DFT results

WC gives Ti<sub>2</sub>PtAl<sub>3</sub> (P6<sub>3</sub>/mmc) a net spin moment of 0.17 μB per atom. r²SCAN gives TiPdIn (P-62m) (remark: doubtful) a net spin moment of 0.23 μB per atom. HISS gives Fe<sub>8</sub>Co<sub>2</sub>Si (100) (C2/m) (13.7 Å slab) a net spin moment of 2.42 μB per atom. HSE06 predicts that ordered Mn<sub>2</sub>Ga<sub>0.5</sub>Al<sub>2.5</sub> (100) (C2/m) (5.9 Å slab) has a net spin moment of 1.58 μB per atom. HSE06 gives GdFe<sub>2</sub>B<sub>2</sub> (I4/mmm) a net spin moment of 1.91 μB per atom. PBEsol predicts that La<sub>3</sub>Cu<sub>2</sub>Sn<sub>2</sub> (100) (Immm) (4.4 Å slab) has a net spin moment of 0.08 μB per atom. r²SCAN predicts that Ir<sub>2</sub>CoPt (11-20) (R3m) (6.7 Å slab) has a net spin moment of 0.77 μB per atom. PBEsol gives the (11-20) surface of MnFe2Ni (P-6m2) (6.1 Å film) (remark: doubtful) a net spin moment of 1.15 μB per atom. r²SCAN predicts that ordered Hf<sub>2.5</sub>Zr<sub>0.5</sub>Co<sub>2</sub> (110) (P4/mmm) (6.7 Å slab) has a net spin moment of 0.16 μB per atom. LDA predicts that PuRu<sub>2</sub>Si<sub>2</sub> (100) (I4/mmm) (4.1 Å slab) has a net spin moment of 0.97 μB per atom. LDA+U gives TiVO<sub>4</sub> (010) (Imm2) (3.8 Å slab) (remark: doubtful) a net spin moment of 0.17 μB per atom. r²SCAN gives the (100) surface of Fe4ZnGa (C2/m) (14.0 Å film) a net spin moment of 1.74 μB per atom.